{"formula": "PtNi3O6", "sg": "R3", "case": "Au substituting for Ni (site 3 of 3), 1 in 12", "xc": "DFT-r2SCAN", "unit-cell parameter a [angstrom]": 5.031, "length of lattice vector c [angstrom]": 13.64, "mean dopant–neighbour distance over the 6 closest atoms [angstrom]": 2.066, "volumetric strain based on volume per atom [%]": 2.713}
{"formula": "N5 Ti2 W3", "sg": "#187", "case": "C at the N position (C_N) (site 2 of 3), 1 out of 20", "xc": "DFT-r2SCAN", "unit-cell parameter a [angstrom]": 2.868, "length of lattice vector c [angstrom]": 14.02, "mean dopant–neighbour distance over the 6 closest atoms [angstrom]": 2.165, "volumetric strain based on volume per atom [%]": 0.293}
{"formula": "rhenium ditelluride", "case": "2D sheet", "xc": "DFT-HSE06", "unit-cell parameter a [angstrom]": 7.005, "unit cell dimension b [angstrom]": 7.142, "thickness d from the bottommost to the topmost atom [angstrom]": 4.114}
{"formula": "Al1 Co1 Fe2", "sg": "#47", "xc": "DFT-PBEsol", "unit-cell parameter a [angstrom]": 2.813, "unit cell dimension b [angstrom]": 3.935, "length of lattice vector c [angstrom]": 4.003}